{"formula": "molybdenum diarsenide", "sg": "I4/mmm, no. 139", "xc": "vdW-DF-C09", "remark": "doubtful", "average electron speed at the Fermi level [10⁵ m/s]": 5.517}
{"formula": "Cu2Ni", "sg": "I4/mmm, no. 139", "case": "on the lattice of PtCu2", "xc": "PBEsol", "average electron speed at the Fermi level [10⁵ m/s]": 4.106}
{"formula": "CoMo", "sg": "Pm-3m", "case": "on the lattice of WMo", "xc": "optB88-vdW", "remark": "doubtful", "average electron speed at the Fermi level [10⁵ m/s]": 3.241}
{"formula": "Heusler FeCo2Ge", "sg": "Fm-3m", "xc": "vdW-DF-cx", "average electron speed at the Fermi level [10⁵ m/s]": 2.338, "maximum local spin moment [μB]": 2.807}
{"formula": "indium monotelluride", "sg": "P63/mmc, no. 194", "xc": "PBE", "remark": "doubtful", "average electron speed at the Fermi level [10⁵ m/s]": 6.967, "total energy with respect to the NaCl-type structure [meV atom⁻¹]": 15.61}
{"formula": "HgY", "sg": "Pm-3m, no. 221", "xc": "WC", "average electron speed at the Fermi level [10⁵ m/s]": 3.327}
{"formula": "Ag2InSn", "sg": "P-6m2, no. 187", "case": "+1.5% uniaxial strain along [0001]", "xc": "r²SCAN", "remark": "doubtful", "average electron speed at the Fermi level [10⁵ m/s]": 9.803}
{"formula": "silver indium selenide", "sg": "P3m1, no. 156", "xc": "PBEsol", "remark": "doubtful", "average electron speed at the Fermi level [10⁵ m/s]": 2.252}
{"formula": "CGeSn2", "sg": "R3m, no. 160", "xc": "LDA", "remark": "doubtful", "average electron speed at the Fermi level [10⁵ m/s]": 4.586}
{"formula": "AuCu3-type YIn3", "sg": "Pm-3m", "xc": "rSCAN", "remark": "doubtful", "average electron speed at the Fermi level [10⁵ m/s]": 6.744}
{"formula": "AgCu2Ni", "sg": "P4mm, no. 99", "case": "on the lattice of CoNiCu2", "xc": "PBE", "average electron speed at the Fermi level [10⁵ m/s]": 6.019}
{"formula": "NiCoSi", "sg": "F-43m", "xc": "MS2", "average electron speed at the Fermi level [10⁵ m/s]": 2.839}
{"formula": "HfN2Nb", "sg": "P4/mmm, no. 123", "xc": "LDA", "remark": "doubtful", "average electron speed at the Fermi level [10⁵ m/s]": 8.525}
{"formula": "AlAsBiP", "sg": "Pmm2, no. 25", "case": "at 2 GPa", "xc": "PBEsol", "average electron speed at the Fermi level [10⁵ m/s]": 5.633}
{"formula": "B2 ZrRu", "sg": "Pm-3m", "case": "at 4 GPa", "xc": "r²SCAN", "remark": "doubtful", "average electron speed at the Fermi level [10⁵ m/s]": 6.968}
{"formula": "TiS", "sg": "P-6m2", "case": "+1% uniaxial strain along [0001]", "xc": "PBE", "average electron speed at the Fermi level [10⁵ m/s]": 2.148, "strain energy Es [meV atom⁻¹]": 0.991, "applied uniaxial stress (σ > 0 for tension) [GPa]": 2.668}